We ran LAK on r2SCAN geometries on a Ga atom (neighbours O at 1.86, 1.90 and 1.92 Å; H at 1.58 Å; nearest metal Ga at 3.02 Å; 1.58 Å from the defect) at an O vacancy holding one H (charge 0; as H on metal; the missing O was bonded to 3 Ga; nearest metals Ga at 1.9 Å, Ga at 2.0 Å, Ga at 2.4 Å, Ga at 3.4 Å and Ga at 3.6 Å) in Ga₂O₃ with an amorphous structure (remark: not checked against measurements; a learned potential made the glass; it may ionize in a larger cell; the isotropic part lacks core polarization; this form is never the stable one in HSE06) and found that its isotropic component of the ⁶⁹Ga hyperfine coupling tensor is 1269 MHz, its ⁶⁹Ga hyperfine tensor principal component with the smallest absolute value is 1247 MHz, its intermediate-magnitude principal value of the ⁶⁹Ga hyperfine tensor is 1248 MHz and its largest-magnitude principal value of the ⁶⁹Ga hyperfine tensor is 1312 MHz.
We ran r2SCAN meta-GGA on a Ga atom (neighbours O at 1.90, 1.91, 1.91, 1.97 and 2.01 Å; nearest metal Ga at 2.84 Å; 5.17 Å from the defect) at an O vacancy (charge +1; the missing O was bonded to 3 Ga; nearest metals Ga at 1.9 Å, Ga at 2.1 Å, Ga at 2.4 Å, Ga at 2.4 Å and Ga at 3.2 Å) in amorphous Ga-Zn-O with Ga:Zn = 5:1 (remark: not checked against measurements; a learned potential made the glass; this method's Ga and In couplings were 30 to 70% too small in two measured radicals; the isotropic part lacks core polarization; this form is never the stable one in HSE06) and found that its isotropic component of the ⁶⁹Ga hyperfine coupling tensor is 38.4 MHz, its ⁶⁹Ga hyperfine tensor principal component with the smallest absolute value is 35.7 MHz, its intermediate-magnitude principal value of the ⁶⁹Ga hyperfine tensor is 36.3 MHz and its largest-magnitude principal value of the ⁶⁹Ga hyperfine tensor is 43.2 MHz.
When a Ga atom (neighbours O at 1.81, 1.84, 1.85 and 1.90 Å; nearest metal Zn at 3.05 Å; 3.14 Å from the defect) at interstitial H (charge 0; as H on metal; nearest metals Zn at 1.7 Å, In at 2.2 Å, Ga at 2.7 Å, Ga at 3.1 Å and Ga at 3.2 Å) in InGaZnO₄ with an amorphous structure is calculated with r2SCAN meta-GGA (remark: a learned potential made the glass; the structure isn't a minimum in HSE06; this method's Ga and In couplings were 30 to 70% too small in two measured radicals; the isotropic part lacks core polarization; this form is never the stable one in HSE06), the isotropic component of the ⁶⁹Ga hyperfine coupling tensor is -31.9 MHz, the ⁶⁹Ga hyperfine tensor principal component with the smallest absolute value is -30.4 MHz, the intermediate-magnitude principal value of the ⁶⁹Ga hyperfine tensor is -32.3 MHz and the largest-magnitude principal value of the ⁶⁹Ga hyperfine tensor is -33.0 MHz.